crystal, symmetry, case, functional, remark, shortest Nb–Nb distance [angstrom], shortest Nb–Ni distance [angstrom], shortest Nb–Si distance [angstrom], shortest Ni–Ni distance [angstrom], shortest Ni–Si distance [angstrom], shortest Si–Si distance [angstrom]
orthorhombic Ni1 Si1, No. 62, "random substitution of nickel by niobium, c = 6.2/100 per lattice site, or 12% relative to Ni sites only", DFT (PBEsol), "a cell changed shape, which a film might not allow; not fully relaxed", 2.57, 2.52, 2.42, 2.44, 2.17, 2.41